[PBEsol on HSE06 geometries] monoclinic HfO2 (P21/c), W on Hf's site next to interstitial H, charge +1, spin 1, about C1 symmetry, nucleus: Hf with 7 O at 2.03 to 2.27 Å, 3.45 Å from the atom with the most spin: net spin on the atom (in its Voronoi cell) = 0.006 electrons
[DD-PBE0 on HSE06 geometries] diamond cubic Si (Fd-3m), Pt–Se complex (Pt_Si–Se_Si), charge 0, spin 1, about C3v symmetry, nucleus: Si with 4 Si at 2.35 to 2.36 Å, 6.0 Å from the atom with the most spin, mean of 3 alike (remark: the ground state is unsure; sensitive to the k-mesh): net spin on the atom (in its Voronoi cell) = 0.013 electrons